Simulation summary

compound; case; functional; remark; E − E_min (E_min: lowest energy found for this film) [meV per cation]
t-ZrO2 (001) slab in vacuum (P42/nmc, 6 cation layers); 3.6 × 3.6 × 5.2 Å cell setting, +3% equibiaxial strain, adsorbate-free, no symmetry breaking allowed; r2SCAN+rVV10; "not checked against measurements; keeps its phase only while its symmetry is held"; 91